First-principles data

According to RPBE//rev-vdW-DF2, the reaction WCl5(g) + 5 Zn(C2H5)2(g) → W(s) + 5 Zn(C2H5)Cl(g) + 5 C2H4(g) + 5/2 H2(g) (remark: this method missed its lab check, putting depositions too far uphill) has an electronic energy change of the reaction, ΔE of -0.47 eV, a thermodynamic driving force as ΔG of reaction at 200 °C, each gas at 1 bar of -5.38 eV, a thermodynamic driving force as ΔG of reaction at 300 °C, each gas at 1 bar of -6.25 eV and a thermodynamic driving force as ΔG of reaction at 400 °C, each gas at 1 bar of -7.11 eV.

At the RPBE//rev-vdW-DF2 level, the reaction 1/2 [Cu(Me-amd)]2(g) + HCOOH(g) → Cu(s) + HMe-amd(g) + CO2(g) + 1/2 H2(g) (HMe-amd: N,N'-dimethylacetamidine, Me-amd: N,N'-dimethylacetamidinate) (remark: this method missed its lab check, putting depositions too far uphill) shows an electronic energy change of the reaction, ΔE of -0.81 eV, a thermodynamic driving force as ΔG of reaction at 200 °C, each gas at 1 bar of -1.59 eV, a thermodynamic driving force as ΔG of reaction at 300 °C, each gas at 1 bar of -1.73 eV and a thermodynamic driving force as ΔG of reaction at 400 °C, each gas at 1 bar of -1.87 eV.

According to RPBE//rev-vdW-DF2, the reaction Ir(CH2CHCHCH2)Cp(g) + 2/11 (CH3)3CNH2(g) → Ir(s) + CpH(g) + 25/22 CH2CHCHCH2(g) + 2/11 HCN(g) (remark: this method missed its lab check, putting depositions too far uphill) has an electronic energy change of the reaction, ΔE of 0.02 eV, a thermodynamic driving force as ΔG of reaction at 200 °C, each gas at 1 bar of -1.08 eV, a thermodynamic driving force as ΔG of reaction at 300 °C, each gas at 1 bar of -1.29 eV and a thermodynamic driving force as ΔG of reaction at 400 °C, each gas at 1 bar of -1.50 eV.

At the optB88-vdW//rev-vdW-DF2 level, the reaction Co(iPr-amd)2(g) + Si2H6(g) → CoSi2(s) + 2 CH3CH(CH3)NCCH2(g) + 2 CH3CN(g) + C2H4(g) + 6 H2(g) (iPr-amd: N,N'-diisopropylacetamidinate) (remark: this method missed its lab check, putting depositions too far uphill) shows an electronic energy change of the reaction, ΔE of 4.59 eV, a thermodynamic driving force as ΔG of reaction at 200 °C, each gas at 1 bar of -2.76 eV, a thermodynamic driving force as ΔG of reaction at 300 °C, each gas at 1 bar of -4.05 eV and a thermodynamic driving force as ΔG of reaction at 400 °C, each gas at 1 bar of -5.34 eV.

According to optB88-vdW//rev-vdW-DF2, the gas-to-solid reaction forming one TiSi$_{2}$(s) from TiF$_{4}$(g) and 12 SiH$_{2}$I$_{2}$(g), with 6 SiI$_{4}$(g), 4 SiH$_{3}$F(g) and 6 H$_{2}$(g) as by-products (remark: this method missed its lab check, putting depositions too far uphill) has an electronic energy change of the reaction, ΔE of -0.40 eV, a thermodynamic driving force as ΔG of reaction at 200 °C, each gas at 1 bar of -1.04 eV, a thermodynamic driving force as ΔG of reaction at 300 °C, each gas at 1 bar of -1.14 eV and a thermodynamic driving force as ΔG of reaction at 400 °C, each gas at 1 bar of -1.26 eV.

At the RPBE//rev-vdW-DF2 level, the reaction MoCp2Cl2(g) + 4 Zn(C2H5)2(g) → Mo(s) + 2 Zn(C2H5)Cl(g) + 2 Zn(g) + 2 CpH(g) + 6 C2H4(g) + 2 H2(g) (remark: this method missed its lab check, putting depositions too far uphill) shows an electronic energy change of the reaction, ΔE of 3.66 eV, a thermodynamic driving force as ΔG of reaction at 200 °C, each gas at 1 bar of -3.01 eV, a thermodynamic driving force as ΔG of reaction at 300 °C, each gas at 1 bar of -4.24 eV and a thermodynamic driving force as ΔG of reaction at 400 °C, each gas at 1 bar of -5.45 eV.

According to r2SCAN+rVV10//rev-vdW-DF2, the reaction 7 AlH3(N(CH3)3)(g) + ZrCl4(g) → ZrAl3(s) + 4 AlH2Cl(g) + 7 N(CH3)3(g) + 13/2 H2(g) (remark: this method missed its lab check, putting depositions too far uphill) has an electronic energy change of the reaction, ΔE of 3.52 eV, a thermodynamic driving force as ΔG of reaction at 200 °C, each gas at 1 bar of -2.97 eV, a thermodynamic driving force as ΔG of reaction at 300 °C, each gas at 1 bar of -4.19 eV and a thermodynamic driving force as ΔG of reaction at 400 °C, each gas at 1 bar of -5.42 eV.

According to r2SCAN+rVV10//rev-vdW-DF2, the reaction 13 Al(CH3)3(g) + 5/2 [NiCl2]2(g) → Ni5Al3(s) + 10 Al(CH3)2Cl(g) + 19 CH3(g) (remark: this method missed its lab check, putting depositions too far uphill) has an electronic energy change of the reaction, ΔE of 11.48 eV, a thermodynamic driving force as ΔG of reaction at 200 °C, each gas at 1 bar of 1.97 eV, a thermodynamic driving force as ΔG of reaction at 300 °C, each gas at 1 bar of 0.30 eV and a thermodynamic driving force as ΔG of reaction at 400 °C, each gas at 1 bar of -1.34 eV.

At the r2SCAN+rVV10//rev-vdW-DF2 level, the reaction Ni(CH2CHCH2)Cp(g) + 2 Al(CH3)3(g) → NiAl(s) + 1/8 Al(CH3)2Cp(g) + 7/8 Al(CH2CHCH2)(CH3)2(g) + CpH(g) + 15/8 C2H4(g) + 7/4 H2(g) (remark: this method missed its lab check, putting depositions too far uphill) shows an electronic energy change of the reaction, ΔE of 0.46 eV, a thermodynamic driving force as ΔG of reaction at 200 °C, each gas at 1 bar of -1.07 eV, a thermodynamic driving force as ΔG of reaction at 300 °C, each gas at 1 bar of -1.34 eV and a thermodynamic driving force as ΔG of reaction at 400 °C, each gas at 1 bar of -1.60 eV.

According to RPBE//rev-vdW-DF2, the reaction Ti(N(CH3)2)4(g) + SiH4(g) → TiSi(s) + 4 CH3NCH2(g) + 4 H2(g) (remark: this method missed its lab check, putting depositions too far uphill) has an electronic energy change of the reaction, ΔE of 4.06 eV, a thermodynamic driving force as ΔG of reaction at 200 °C, each gas at 1 bar of -0.49 eV, a thermodynamic driving force as ΔG of reaction at 300 °C, each gas at 1 bar of -1.29 eV and a thermodynamic driving force as ΔG of reaction at 400 °C, each gas at 1 bar of -2.10 eV.

At the r2SCAN+rVV10//rev-vdW-DF2 level, the reaction 2 Ni(acac)2(g) + 14 Al(CH3)2Cl(g) + 13/2 H2(g) → Ni2Al3(s) + 4 Al(acac)(CH3)2(g) + 7 Al(CH3)Cl2(g) + 13 CH4(g) (acac: acetylacetonate) (remark: this method missed its lab check, putting depositions too far uphill) shows an electronic energy change of the reaction, ΔE of -20.46 eV, a thermodynamic driving force as ΔG of reaction at 200 °C, each gas at 1 bar of -18.47 eV, a thermodynamic driving force as ΔG of reaction at 300 °C, each gas at 1 bar of -18.28 eV and a thermodynamic driving force as ΔG of reaction at 400 °C, each gas at 1 bar of -18.06 eV.

At the rev-vdW-DF2 level, the reaction Al(C2H5)3(g) + 1/2 [NiCl2]2(g) → Ni(s) + Al(C2H5)Cl2(g) + C2H4(g) + C2H6(g) (remark: this method missed its lab check, putting depositions too far uphill) shows an electronic energy change of the reaction, ΔE of -2.98 eV, a thermodynamic driving force as ΔG of reaction at 200 °C, each gas at 1 bar of -3.81 eV, a thermodynamic driving force as ΔG of reaction at 300 °C, each gas at 1 bar of -3.97 eV and a thermodynamic driving force as ΔG of reaction at 400 °C, each gas at 1 bar of -4.12 eV.

According to r2SCAN+rVV10//rev-vdW-DF2, the reaction 5 Mo(CO)6(g) + 3 SiH4(g) → Mo5Si3(s) + 30 CO(g) + 6 H2(g) (remark: this method missed its lab check, putting depositions too far uphill) has an electronic energy change of the reaction, ΔE of 22.47 eV, a thermodynamic driving force as ΔG of reaction at 200 °C, each gas at 1 bar of 2.14 eV, a thermodynamic driving force as ΔG of reaction at 300 °C, each gas at 1 bar of -1.71 eV and a thermodynamic driving force as ΔG of reaction at 400 °C, each gas at 1 bar of -5.53 eV.

According to RPBE//rev-vdW-DF2, the reaction Ti(CH3)2Cp2(g) + 2 (CH3)3CNH2(g) → Ti(s) + 2 CpH(g) + 2 CH3C(CH3)NH(g) + 4 CH3(g) (remark: this method missed its lab check, putting depositions too far uphill) has an electronic energy change of the reaction, ΔE of 9.47 eV, a thermodynamic driving force as ΔG of reaction at 200 °C, each gas at 1 bar of 4.64 eV, a thermodynamic driving force as ΔG of reaction at 300 °C, each gas at 1 bar of 3.78 eV and a thermodynamic driving force as ΔG of reaction at 400 °C, each gas at 1 bar of 2.93 eV.

According to RPBE//rev-vdW-DF2, Mo(N(CH$_{3}$)$_{2}$)4(gas) + 2 SiH$_{3}$CH$_{3}$(gas) → MoSi$_{2}$(solid) + 4 CH$_{3}$NCH$_{2}$(gas) + 5 H$_{2}$(gas) + 2 CH$_{3}$(gas) (remark: this method missed its lab check, putting depositions too far uphill) has an electronic energy change of the reaction, ΔE of 5.04 eV, a thermodynamic driving force as ΔG of reaction at 200 °C, each gas at 1 bar of -1.10 eV, a thermodynamic driving force as ΔG of reaction at 300 °C, each gas at 1 bar of -2.17 eV and a thermodynamic driving force as ΔG of reaction at 400 °C, each gas at 1 bar of -3.25 eV.

According to rev-vdW-DF2, the reaction 6 [AlH(CH3)2]2(g) + 1/2 [ScCl3]2(g) → Al3Sc(s) + 6 Al(CH3)3(g) + 3 Al(CH3)2Cl(g) + 6 H2(g) (remark: this method missed its lab check, putting depositions too far uphill) has an electronic energy change of the reaction, ΔE of 3.68 eV, a thermodynamic driving force as ΔG of reaction at 200 °C, each gas at 1 bar of -2.46 eV, a thermodynamic driving force as ΔG of reaction at 300 °C, each gas at 1 bar of -3.64 eV and a thermodynamic driving force as ΔG of reaction at 400 °C, each gas at 1 bar of -4.81 eV.

According to RPBE//rev-vdW-DF2, the reaction Al(CH3CH(CH2)CH3)3(g) + Ru(CO)5(g) → RuAl(s) + 3 CH3C(CH2)CH3(g) + 5 CO(g) + 3/2 H2(g) (remark: this method missed its lab check, putting depositions too far uphill) has an electronic energy change of the reaction, ΔE of 3.29 eV, a thermodynamic driving force as ΔG of reaction at 200 °C, each gas at 1 bar of -2.50 eV, a thermodynamic driving force as ΔG of reaction at 300 °C, each gas at 1 bar of -3.55 eV and a thermodynamic driving force as ΔG of reaction at 400 °C, each gas at 1 bar of -4.61 eV.

According to optB88-vdW//rev-vdW-DF2, the reaction Ru(CH2CHCH2)2(cod)(g) + 3 HCHO(g) → Ru(s) + 7 C2H2(g) + 3 CO(g) + 7 H2(g) (cod: 1,5-cyclooctadiene) (remark: this method missed its lab check, putting depositions too far uphill) has an electronic energy change of the reaction, ΔE of 17.62 eV, a thermodynamic driving force as ΔG of reaction at 200 °C, each gas at 1 bar of 6.18 eV, a thermodynamic driving force as ΔG of reaction at 300 °C, each gas at 1 bar of 4.22 eV and a thermodynamic driving force as ΔG of reaction at 400 °C, each gas at 1 bar of 2.23 eV.

According to rev-vdW-DF2, the reaction 27 HfSi(s) + Hf(CH3O)(MeCp)2(CH3)(g) → 27/2 HfSi2(s) + 1/2 HfO2(s) + 14 HfC(s) + 10 H2(g) (remark: this method missed its lab check, putting depositions too far uphill) has an electronic energy change of the reaction, ΔE of -8.30 eV, a thermodynamic driving force as ΔG of reaction at 200 °C, each gas at 1 bar of -15.60 eV, a thermodynamic driving force as ΔG of reaction at 300 °C, each gas at 1 bar of -16.57 eV and a thermodynamic driving force as ΔG of reaction at 400 °C, each gas at 1 bar of -17.59 eV.

At the RPBE//rev-vdW-DF2 level, the reaction Pt(CH3)3Cp(g) → Pt(s) + 4 C2H2(g) + 3 H2(g) (remark: this method missed its lab check, putting depositions too far uphill) shows an electronic energy change of the reaction, ΔE of 8.06 eV, a thermodynamic driving force as ΔG of reaction at 200 °C, each gas at 1 bar of 3.17 eV, a thermodynamic driving force as ΔG of reaction at 300 °C, each gas at 1 bar of 2.34 eV and a thermodynamic driving force as ΔG of reaction at 400 °C, each gas at 1 bar of 1.50 eV.

At the rev-vdW-DF2 level, the reaction Co(Me-amd)2(g) + 5/4 SiH4(g) → Co(s) + 5/4 [CH3][N]1[SiH]2[N]([CH3])[C]12[CH3](g) + 3/2 CH2NH(g) + 3/2 CH4(g) (Me-amd: N,N'-dimethylacetamidinate) (remark: this method missed its lab check, putting depositions too far uphill) shows an electronic energy change of the reaction, ΔE of -0.32 eV, a thermodynamic driving force as ΔG of reaction at 200 °C, each gas at 1 bar of -1.68 eV, a thermodynamic driving force as ΔG of reaction at 300 °C, each gas at 1 bar of -1.97 eV and a thermodynamic driving force as ΔG of reaction at 400 °C, each gas at 1 bar of -2.27 eV.

According to rev-vdW-DF2, the reaction of 5 Ti(C$_{6}$H$_{6}$)$_{2}$(g) with 9 SiH$_{2}$Cl$_{2}$(g) to give Ti$_{5}$Si$_{3}$(s), 10 C$_{6}$H$_{6}$(g), 6 SiHCl$_{3}$(g) and 6 H$_{2}$(g) (remark: this method missed its lab check, putting depositions too far uphill) has an electronic energy change of the reaction, ΔE of -6.43 eV, a thermodynamic driving force as ΔG of reaction at 200 °C, each gas at 1 bar of -10.88 eV, a thermodynamic driving force as ΔG of reaction at 300 °C, each gas at 1 bar of -11.78 eV and a thermodynamic driving force as ΔG of reaction at 400 °C, each gas at 1 bar of -12.67 eV.

At the RPBE//rev-vdW-DF2 level, the reaction NiCp(NO)(g) + 6/5 SiH3Cl(g) → NiSi(s) + 4/5 CpH(g) + 1/5 SiCl2(g) + CO(g) + 4/5 HCl(g) + NH3(g) (remark: this method missed its lab check, putting depositions too far uphill) shows an electronic energy change of the reaction, ΔE of -1.81 eV, a thermodynamic driving force as ΔG of reaction at 200 °C, each gas at 1 bar of -2.79 eV, a thermodynamic driving force as ΔG of reaction at 300 °C, each gas at 1 bar of -3.02 eV and a thermodynamic driving force as ΔG of reaction at 400 °C, each gas at 1 bar of -3.24 eV.